Computed values

Within rev-vdW-DF2, the band of the O-H stretch of OH bonded to Si (the lower in wavenumber of 2 such; one mode per cell) at the reacting site after the step O-SiMe3* + Si2Cl6 → O-Si(SiCl3)Cl2* + SiMe3Cl (earlier: SiMe3(NMe2) binds at O-H and loses NMe2 as HNMe2; SiCl3 = trichlorosilyl) on OH-terminated α-cristobalite SiO2(101) with 4.9 single Si-OH groups per nm² (1.6 nm² supercell) (remark: not checked against measurements; the product may have lower forms) is found to have an out-of-plane IR intensity per cell of 3.4 km/mol.
The band of the umbrella of CH3 bonded to Si (one mode per cell) at the reacting site after the step SiH3CH3(g) → SiH2CH3* + H* (at the two atoms of one dimer (bare Si and bare Ge)) on bare Si(001) slab with the (2×1) reconstruction (2.4 nm² supercell) was studied in DFT (PBEsol) (remark: not checked against measurements; the product may have lower forms), where its out-of-plane IR intensity per cell equals 0.4 km/mol.
Within DFT (PBEsol), the band of the O-H stretch of OH bonded to Ga (one mode per cell) at the reacting site after the step O-SiH2(NHtBu)* + H2O → O-SiH2(OH)* + tBuNH2 (earlier: SiH2(NHtBu)2 binds at O-H and loses NHtBu as tBuNH2) on amorphous InGaZnO4 with 6.9 OH per nm² (1.2 nm² cell) (remark: not checked against measurements; one small patch, and a learned potential made the glass; the product may have lower forms) is found to have an out-of-plane IR intensity per cell of 3.0 km/mol.
Within DFT (PBEsol), the band of the scissor of NH2 bonded to Si (4 modes per cell) at the reacting site before the step N-H* + SiMe3(NMe2) → N-SiMe3* + HNMe2 on amorphous Si3N4 surface terminated with 4.3 NH2 and 4.3 NH groups per nm² (1.2 nm² supercell) (remark: not checked against measurements; one small patch, and a learned potential made the glass) is found to have an out-of-plane IR intensity per cell of 91 km/mol.
Within rev-vdW-DF2, the band of the umbrella of CH3 bonded to C (one mode per cell) at the reacting site after the step EtSH → SEt* + H* (EtSH dissociates at a bond to H) on clean Cu(111) (0.9 nm² supercell) (remark: not checked against measurements; the product may have lower forms) is found to have an out-of-plane IR intensity per cell of 0.0 km/mol.
Within DFT (PBEsol), the band of the Hf-Cl stretch of Cl bonded to Hf (mixed with the antisymmetric Hf-O stretch of OH bonded to two Hf; the higher in wavenumber of 2 such; one mode per cell) at the reacting site after the step O-HfCl3* + H2O → O-HfCl2(OH)* + HCl (earlier: HfCl4 binds at O-H and loses Cl as HCl) on amorphous HfO2 with 6.7 OH per nm² (1.2 nm² cell) (remark: not checked against measurements; one small patch, and a learned potential made the glass; the product may have lower forms; less sure, as it couples to atoms that were held; rough, from few k-points) is found to have an in-plane IR intensity per cell (x + y) of 9.3 km/mol.
The band of the bend of OH bonded to two Al (the 3rd highest in wavenumber of 4 such; one mode per cell) at the reacting site after the step O-H* + MoF6 → O-MoF5* + HF on α-Al2O3(0001) (hydroxylated, bridging OH: 15.3 nm⁻²) (1.4 nm² supercell) was studied in DFT (PBEsol) (remark: not checked against measurements; the product may have lower forms; rough, from few k-points), where its in-plane IR intensity per cell (x + y) equals 43 km/mol.